[HSE06] 4H-CSi, silicon–vacancy defect pair (Si_C–Vac_C), both on k sites of C, spin moment 0 μB in charge state +2 and 1 μB in charge state +1 (remark: such values missed their lab check): emission width at 0 K (electron capture at charge +2) = 0.36 eV, emission width at 0 K (hole capture at charge +1) = 0.37 eV
[r2SCAN] beta-Ga₂O₃ [C2/m], gallium-site iridium (Ir_Ga), Ga site with O coordination number 6 and average bond distance 2.00 Å, supercell moment 2 μB for charge +2, 1 μB for charge +1 (remark: such values missed their lab check): emission width at 0 K (electron capture at charge +2) = 0.48 eV
[HSE06] Si, arsenic–nitrogen defect pair (As_Si–Nᵢ), N↑ − N↓ equivalent to 0 μB at q = +2 and 1 μB at q = +1 (remark: one charge is never the lowest (negative U); the pair isn't bound at some charges; such values missed their lab check): emission width at 0 K (electron capture at charge +2) = 0.07 eV
[HSE06] m-HfO₂, aluminum–vacancy defect pair (Al_Hf–Vac_O), O site, CN = 4 (Hf), d_avg = 2.20 Å, M = 1 μB (q = 0), 0 μB (q = -1), metastable at q = 0 (remark: the host also self-traps holes; such values missed their lab check): emission width at 0 K (hole capture at charge -1) = 0.49 eV
[HISS] monoclinic O₂Zr, zirconium-site platinum (Pt_Zr), net spin moment: 1 μB for charge -1, 0 μB for charge -2, metastable defect configuration for charge -1 (remark: one charge is never the lowest (negative U); the host also self-traps holes; such values missed their lab check): emission width at 0 K (hole capture at charge -2) = 0.49 eV
[DD-r2SCAN] beta-N₄Si₃, oxygen–hydrogen defect pair (O_N–Hᵢ), N site, CN = 3 (Si), d_avg = 1.74 Å, M = 0 μB (q = -2), 1 μB (q = -3), metastable at q = -2 (remark: it has rearranged away from the named sites; one charge is never the lowest (negative U); the pair isn't bound at some charges; such values missed their lab check): emission width at 0 K (hole capture at charge -3) = 0.59 eV
[DD-r2SCAN] gallium nitride (GaN), zinc–vacancy defect pair (Zn_Ga–Vac_Ga), net spin moment: 2 μB for charge 0, 3 μB for charge -1, metastable defect configuration for charge 0 (remark: the same atoms are lower as another defect; may be a broken-symmetry spin state; the spin is unsure; such values missed their lab check): emission width at 0 K (hole capture at charge -1) = 0.40 eV
[DD-r2SCAN] ordered Hf₀.₅Zr₀.₅O₂ [Pc], nitrogen in an interstitial position (Nᵢ), net spin moment: 0 μB for charge +3, 1 μB for charge +2, metastable defect configuration for charge +3 (remark: such values missed their lab check): emission width at 0 K (electron capture at charge +3) = 0.53 eV
[r2SCAN] hexagonal La2O3 [P-3m1], N on O's site, net spin 1 μB at charge 0 and 0 μB at charge -1 (remark: such values missed their lab check): emission width at 0 K (electron capture at charge 0) = 0.42 eV
[HSE06] rutile O₂Ti, titanium-site ruthenium (Ru_Ti), net spin moment: 3 μB for charge +1, 2 μB for charge 0, metastable defect configuration for charge +1 (remark: depends on the cell's size; the host also self-traps holes; such values missed their lab check): emission width at 0 K (hole capture at charge 0) = 0.48 eV
[HSE06] α-Al₂O₃, oxygen-site carbon (C_O), net spin moment: 0 μB for charge +6, 1 μB for charge +5, metastable defect configuration for charge +5 (remark: it has rearranged away from the named sites; one charge is never the lowest (negative U); the same atoms are lower as another defect; an unsure charge correction; such values missed their lab check): emission width at 0 K (electron capture at charge +6) = 0.72 eV
[HSE06] cubic BAs [F-43m], Ti on B's site, net spin 0 μB at charge +1 and 1 μB at charge 0, in a metastable form at charge +1 (remark: such values missed their lab check): emission width at 0 K (electron capture at charge +1) = 0.08 eV, emission width at 0 K (hole capture at charge 0) = 0.08 eV